RbNdMo2O8 (space group Pbcn), (010) surface
functional: r2SCAN+rVV10
remark: 4f levels left out
semilocal electron affinity: 1.86 eV
semilocal ionisation energy: 5.90 eV

MnKP3O9 (space group #188)
functional: r2SCAN+U
formation energy: -2.48 eV per atom